Q: What does r2SCAN with semicore states give for an In atom (bonded to 6 O at 2.09 to 2.42 Å) in amorphous indium zinc oxide with an atomic In:Zn ratio of 2:1 (pristine, quenched model 7) (remark: such values missed their lab check, which had only other elements; a learned potential made the glass)?
A: The C_Q (e²qQ/h) of ¹¹⁵In is 236 MHz.

Task: estimate the LAK on r2SCAN geometries result for an In atom (bonded to 5 O at 2.09 to 2.21 Å) in non-crystalline In2O3 (pristine, quenched model 6) (remark: such values missed their lab check, which had only other elements; a learned potential made the glass).
Answer: C_Q (e²qQ/h) of ¹¹⁵In 316 MHz